compound & system & method & remark & result \\
\hline
amorphous SiCN:H dielectric whose H atomic fraction is 39% (represented by Si$_{36}$N$_{22}$C$_{28}$H$_{54}$) & reaction Si-H + CH3OH → Si-OCH3 + H2 of one molecule with one Si-H bond, at one 1.5 Å bond picked as typical, with the attacked Si bonded to 1 H, 1 N and 2 C, and the leaving H to 1 Si, before the molecule comes & r2SCAN+rVV10 & the glass is a bond-switching model & QTAIM charge of the attacked Si center 2.77 e; AIM charge on the departing hydrogen atom -0.67 e \\
methyl-terminated OSG (SiCOH) with Me/Si ≈ 0.67 (Si$_{27}$C$_{18}$O$_{45}$H$_{54}$ cell) & reaction Si-O + CH3OH → Si-OCH3 + H-O of one molecule with one Si-O bond, at one 1.62 Å bond picked as typical, with the attacked Si bonded to 3 O and 1 C, and the leaving O to 2 Si at an angle of 150° to the bond, before the molecule comes & r2SCAN+rVV10 & the glass is a bond-switching model & QTAIM charge of the attacked Si center 3.16 e; AIM charge on the departing oxygen atom -1.64 e \\
amorphous SiCN:H dielectric whose H atomic fraction is 21% (represented by Si$_{46}$N$_{32}$C$_{26}$H$_{28}$) & reaction Si-N + HF → Si-F + H-N of one molecule with one Si-N bond, at one 1.79 Å bond picked for a low product, with the attacked Si bonded to 1 H and 3 N, and the leaving N to 3 Si at angles of 89° and 120° to the bond, before the molecule comes & r2SCAN+rVV10 & the glass is a bond-switching model & QTAIM charge of the attacked Si center 2.97 e; AIM charge on the departing nitrogen atom -2.31 e \\
organosilicate glass (SiCOH) with CH2 as a quarter of its bridges (modelled as Si32C16O48H32) & reaction Si-O + H2 → Si-H + H-O of one molecule with one Si-O bond, at one 1.63 Å bond picked as typical, with the attacked Si bonded to 4 O, and the leaving O to 2 Si at an angle of 128° to the bond, with the molecule beside it, before it reacts & r2SCAN+rVV10 & the glass is a bond-switching model & QTAIM charge of the attacked Si center 3.26 e; AIM charge on the departing oxygen atom -1.64 e; Bader charge of the molecule-derived attacking H -0.01 e; Bader charge on the transferred H atom 0.02 e \\
Si$_4$O$_5$N$_2$ with an amorphous structure & reaction Si-O + H2O → Si-OH + H-O of one molecule with one Si-O bond, at one 1.67 Å bond picked for a low product, with the attacked Si bonded to 3 O and 1 N, and the leaving O to 2 Si at an angle of 91° to the bond, before the molecule comes & r2SCAN+rVV10 & a learned potential made the glass & QTAIM charge of the attacked Si center 3.21 e; AIM charge on the departing oxygen atom -1.62 e \\
amorphous Si$_{44}$N$_{62}$H$_{26}$ (a model of SiN:H at 20 at.% H concentration) & reaction Si-N + CH3OH → Si-OCH3 + H-N of one molecule with one Si-N bond, at one 1.74 Å bond picked as typical, with the attacked Si bonded to 1 H and 3 N, and the leaving N to 3 Si at angles of 111° and 126° to the bond, in the product & r2SCAN+rVV10 & the glass is a bond-switching model; the attacked bond doesn't fully break & QTAIM charge of the attacked Si center 3.02 e; AIM charge on the departing nitrogen atom -2.05 e; net atomic charge of the molecule's O from Bader analysis -1.38 e; Bader charge on the transferred H atom 0.47 e \\
SiO$_2$ with an amorphous structure & reaction Si-O + H2S → Si-SH + H-O of one molecule with one Si-O bond, initial structure without the molecule, one site selected for a low TS, d(Si–O) = 1.64 Å, ∠Si–O–Si = 128°, neighbors: 4 O (attacked Si), 2 Si (leaving O) & r2SCAN+rVV10 & a learned potential made the glass & QTAIM charge of the attacked Si center 3.26 e; AIM charge on the departing oxygen atom -1.62 e \\
amorphous silicon oxycarbide with 9% C and no H (modelled as Si42C10O64) & reaction Si-O + HF → Si-F + H-O of one molecule with one Si-O bond, at one 1.6 Å bond picked as typical, with the attacked Si bonded to 3 O and 1 C, and the leaving O to 2 Si at an angle of 131° to the bond, with the molecule beside it, before it reacts & r2SCAN+rVV10 & the glass is a bond-switching model & QTAIM charge of the attacked Si center 3.14 e; AIM charge on the departing oxygen atom -1.63 e; net atomic charge of the molecule's F from Bader analysis -0.77 e; Bader charge on the transferred H atom 0.74 e \\
amorphous La2Si2O7 & reaction Si-O + H2O → Si-OH + H-O of one molecule with one Si-O bond, at one 1.6 Å bond picked as typical, with the attacked Si bonded to 4 O, and the leaving O to 1 Si and 2 La at angles of 124° and 134° to the bond, with the molecule beside it, before it reacts & r2SCAN+rVV10 & a learned potential made the glass; other bonds change too & QTAIM charge of the attacked Si center 3.22 e; AIM charge on the departing oxygen atom -1.54 e; net atomic charge of the molecule's O from Bader analysis -1.36 e; Bader charge on the transferred H atom 0.66 e \\
amorphous Si$_{40}$C$_{44}$H$_{60}$ (SiC:H, [H] = 42 at.%) & reaction Si-Si + H2O → Si-OH + H-Si of one molecule with one Si-Si bond, at one 2.41 Å bond picked as typical, with the attacked Si bonded to 3 C and 1 Si, and the leaving Si to 3 C and 1 Si at angles of 100°, 104° and 118° to the bond, at the transition state & r2SCAN+rVV10 & the glass is a bond-switching model; the highest of 2 saddles & QTAIM charge of the attacked Si center 2.58 e; AIM charge on the departing silicon atom 2.02 e; net atomic charge of the molecule's O from Bader analysis -1.43 e; Bader charge on the transferred H atom -0.06 e \\
amorphous fluorinated silicon oxide (SiOF) with 7 at.% fluorine (simulation cell Si$_{36}$F$_8$O$_{68}$) & reaction Si-F + NH3 → Si-NH2 + HF of one molecule with one Si-F bond, at one 1.58 Å bond picked for a low transition state, with the attacked Si bonded to F at 1.58, O at 1.60, O at 1.61 and O at 1.62 Å, and the leaving F to Si at 1.58 Å, the 1st of 2 such, before the molecule comes & r2SCAN+rVV10 & the glass is a bond-switching model & QTAIM charge of the attacked Si center 3.28 e; AIM charge on the departing fluorine atom -0.84 e \\
HfSiO$_4$ with an amorphous structure & reaction Si-O + H2 → Si-H + H-O of one molecule with one Si-O bond, at one 1.62 Å bond picked for a low transition state, with the attacked Si bonded to 4 O, and the leaving O to 1 Si and 2 Hf at angles of 98° and 155° to the bond, at the transition state & r2SCAN+rVV10 & a learned potential made the glass; other bonds change too; the attacked bond doesn't fully break & QTAIM charge of the attacked Si center 3.22 e; AIM charge on the departing oxygen atom -1.45 e; Bader charge of the molecule-derived attacking H -0.49 e; Bader charge on the transferred H atom 0.50 e \\
non-crystalline SiO$_2$ with 1 mol of OH per 6 mol of Si (simulation cell Si$_{36}$O$_{75}$H$_6$) & reaction Si-O + NH3 → Si-NH2 + H-O of one molecule with one Si-O bond, in the transition-state structure for one 1.63 Å bond of the attacked SiO4 unit, selected for a low-energy TS, the leaving O bridging 2 Si at an angle of 138° & r2SCAN+rVV10 & the glass is a bond-switching model & QTAIM charge of the attacked Si center 3.23 e; AIM charge on the departing oxygen atom -1.54 e; net atomic charge of the molecule's N from Bader analysis -1.52 e; Bader charge on the transferred H atom 0.58 e \\
Si$_2$N$_2$O with an amorphous structure & reaction Si-N + H2O → Si-OH + H-N of one molecule with one Si-N bond, at one 1.87 Å bond picked for a low product, with the attacked Si bonded to 1 O and 3 N, and the leaving N to 3 Si at angles of 89° and 153° to the bond, with the molecule beside it, before it reacts & r2SCAN+rVV10 & a learned potential made the glass & QTAIM charge of the attacked Si center 3.10 e; AIM charge on the departing nitrogen atom -2.27 e; net atomic charge of the molecule's O from Bader analysis -1.27 e; Bader charge on the transferred H atom 0.64 e \\
organosilicate glass (SiCOH) with CH3/Si = 1 (Si$_{22}$C$_{22}$O$_{33}$H$_{66}$ model) & reaction Si-CH3 + H2 → Si-H + CH4 of one molecule with one Si-CH3 bond, TS structure, single representative site, starting from Si-C length 1.84 Å, attacked Si coordination 3 O + 1 C, leaving C coordination 3 H + 1 Si, angles at C of 111, 111 and 111 deg to the bond & r2SCAN+rVV10 & the glass is a bond-switching model; other bonds change too & QTAIM charge of the attacked Si center 3.20 e; AIM charge on the departing carbon atom -0.46 e; Bader charge of the molecule-derived attacking H -0.51 e; Bader charge on the transferred H atom 0.10 e \\
BPSG with an atomic ratio B:P:Si = 3:2:14 (modeled as Si$_{28}$B$_6$P$_4$O$_{75}$) & reaction Si-O + H2 → Si-H + H-O of one molecule with one Si-O bond, post-reaction structure for a 1.61 Å scissile bond chosen as representative, where the attacked silicon had 4 O ligands and the leaving oxygen bound 2 Si at 137° to the bond & r2SCAN+rVV10 & the glass is a bond-switching model & QTAIM charge of the attacked Si center 3.13 e; AIM charge on the departing oxygen atom -1.44 e; Bader charge of the molecule-derived attacking H -0.66 e; Bader charge on the transferred H atom 0.64 e \\
Si$_3$N$_4$ with an amorphous structure & reaction Si-N + H2S → Si-SH + H-N of one molecule with one Si-N bond, at one 1.78 Å bond picked for a low transition state, with the attacked Si bonded to 4 N, and the leaving N to 3 Si at angles of 116° and 125° to the bond, before the molecule comes & r2SCAN+rVV10 & a learned potential made the glass & QTAIM charge of the attacked Si center 3.06 e; AIM charge on the departing nitrogen atom -2.30 e \\
methyl-terminated OSG (SiCOH) with Me/Si ≈ 0.33 (Si$_{30}$C$_{10}$O$_{55}$H$_{30}$ cell) & reaction Si-O + H2 → Si-H + H-O of one molecule with one Si-O bond, initial state with the molecule next to one representative site: d(Si–O) = 1.6 Å, ∠Si–O–Si = 164°, attacked Si neighbors 4 O, leaving O neighbors 2 Si & r2SCAN+rVV10 & the glass is a bond-switching model & QTAIM charge of the attacked Si center 3.28 e; AIM charge on the departing oxygen atom -1.64 e; Bader charge of the molecule-derived attacking H -0.01 e; Bader charge on the transferred H atom 0.01 e \\
CaMgSi$_2$O$_6$ with an amorphous structure & reaction Si-O + H2O → Si-OH + H-O of one molecule with one Si-O bond, at one 1.68 Å bond picked as typical, with the attacked Si bonded to 4 O, and the leaving O to 2 Si and 1 Ca at angles of 89° and 124° to the bond, before the molecule comes & r2SCAN+rVV10 & a learned potential made the glass & QTAIM charge of the attacked Si center 3.21 e; AIM charge on the departing oxygen atom -1.66 e \\
Hf$_2$Si$_2$O$_5$N$_2$ with an amorphous structure & reaction Si-N + H2O → Si-OH + H-N of one molecule with one Si-N bond, at one 1.69 Å bond picked as typical, with the attacked Si bonded to 2 O and 2 N, and the leaving N to 3 Si at angles of 120° and 151° to the bond, in the product & r2SCAN+rVV10 & a learned potential made the glass; other bonds change too; the attacked bond doesn't fully break & QTAIM charge of the attacked Si center 3.19 e; AIM charge on the departing nitrogen atom -2.01 e; net atomic charge of the molecule's O from Bader analysis -1.48 e; Bader charge on the transferred H atom 0.43 e \\
amorphous SiBCN network in which 8% of the atoms are hydrogen (simulation cell Si$_{28}$B$_{24}$N$_{54}$C$_8$H$_{10}$) & reaction Si-C + H2O → Si-OH + H-C of one molecule with one Si-C bond, at one 1.97 Å bond picked for a low product, with the attacked Si bonded to 3 N and 1 C, and the leaving C to 4 Si at angles of 94°, 115° and 116° to the bond, before the molecule comes & r2SCAN+rVV10 & the glass is a bond-switching model & QTAIM charge of the attacked Si center 2.95 e; AIM charge on the departing carbon atom -2.67 e \\
amorphous SiO_x network with stoichiometry x = 1.75 (represented by Si$_{40}$O$_{70}$) & reaction Si-O + HF → Si-F + H-O of one molecule with one Si-O bond, initial state with the molecule next to one representative site: d(Si–O) = 1.62 Å, ∠Si–O–Si = 125°, attacked Si neighbors 4 O, leaving O neighbors 2 Si & r2SCAN+rVV10 & the glass is a bond-switching model & QTAIM charge of the attacked Si center 3.26 e; AIM charge on the departing oxygen atom -1.63 e; net atomic charge of the molecule's F from Bader analysis -0.79 e; Bader charge on the transferred H atom 0.75 e \\
Zn$_2$SiO$_4$ with an amorphous structure & reaction Si-O + HF → Si-F + H-O of one molecule with one Si-O bond, at one 1.65 Å bond picked as typical, with the attacked Si bonded to 4 O, and the leaving O to 1 Si and 2 Zn at angles of 117° and 134° to the bond, before the molecule comes & r2SCAN+rVV10 & a learned potential made the glass & QTAIM charge of the attacked Si center 3.22 e; AIM charge on the departing oxygen atom -1.47 e \\
a-Si:H with 10 at.% H (H$_{12}$Si$_{108}$ model) & reaction Si-Si + H2O → Si-OH + H-Si of one molecule with one Si-Si bond, at one 2.43 Å bond picked for a low transition state and for a low product, with the attacked Si bonded to 4 Si, and the leaving Si to 4 Si at angles of 62°, 91° and 119° to the bond, in the product & r2SCAN+rVV10 & a learned potential made the glass & QTAIM charge of the attacked Si center 0.57 e; AIM charge on the departing silicon atom 0.68 e; net atomic charge of the molecule's O from Bader analysis -1.48 e; Bader charge on the transferred H atom -0.62 e \\
amorphous SiO_x network with stoichiometry x = 1.5 (represented by Si$_{44}$O$_{66}$) & reaction Si-O + HF → Si-F + H-O of one molecule with one Si-O bond, at one 1.63 Å bond picked as typical, with the attacked Si bonded to 3 O and 1 Si, and the leaving O to 2 Si at an angle of 137° to the bond, before the molecule comes & r2SCAN+rVV10 & the glass is a bond-switching model & QTAIM charge of the attacked Si center 2.35 e; AIM charge on the departing oxygen atom -1.64 e \\